Cd4RbP2As [R-3m] | LDA | E_form -0.19 eV per atom
HgCd2Mg3Te6 [P3m1] | PET-MAD-S 1.6 (machine-learned potential) | E_form -0.77 eV per atom
RbIO3 [R3m] | SevenNet-0+D3(BJ) (machine-learned potential) | E_form -1.18 eV per atom
AlGa3N2As2 [Cmm2] | PBEsol | E_form -0.25 eV per atom
Al3Pd2Y [P6/mmm] | r2SCAN | E_form -0.92 eV per atom
AlZnTa2 [I4/mmm] | PBEsol | E_form -0.10 eV per atom
PdK2H6 [Fm-3m] | PBEsol | E_form -0.29 eV per atom
Cs2SiP2 [Ibam] | PBEsol | E_form -0.53 eV per atom
SnIn2Cl2Br2 [C2/m] | rVV10 | E_form -1.04 eV per atom
MoReS4 [Amm2] | LDA (remark: doubtful: it includes the strain energy of another functional's geometry) | E_form -0.78 eV per atom
ordered In0.25Al0.75Sb [Cm] | r2SCAN | E_form -0.26 eV per atom
SnPbGe4S2Te4 [Cm] | LDA (remark: doubtful: it includes the strain energy of another functional's geometry) | E_form -0.23 eV per atom
InAuTi [F-43m] | SCAN | E_form -0.59 eV per atom
Al2Mo3Nb3C4 [P3m1] | MS1 (remark: doubtful: it includes the strain energy of another functional's geometry) | E_form -0.19 eV per atom
HgLaAsO [P4/nmm] | r2SCAN+rVV10 (remark: doubtful: it includes the strain energy of another functional's geometry) | E_form -1.89 eV per atom
RuHfTi4 [P4/mmm] | r2SCAN+rVV10 | E_form -0.23 eV per atom
Ag2Sb2SeS5 [Cm] | r2SCAN+D4+SOC (remark: doubtful: it includes the strain energy of another functional's geometry) | E_form -0.11 eV per atom
Pb2BeMgAs4 [I-4] | PBEsol | E_form -0.03 eV per atom
Pt3Mg3Ge [R-3m] | PBEsol | E_form -0.60 eV per atom
Ag2TiSeTe2 [Cmc21] | PET-MAD-S 1.6 (machine-learned potential) | E_form -0.47 eV per atom
ZnHg3SeTe3 [Cm] | SOGGA | E_form -0.19 eV per atom
Cu2AgMg [I4/mmm] | r2SCAN | E_form -0.01 eV per atom
Ca2Ba2Sb2O [I4/mmm] | SCAN | E_form -1.85 eV per atom
LaAuTe2 [Pnnm] | r2SCAN | E_form -1.14 eV per atom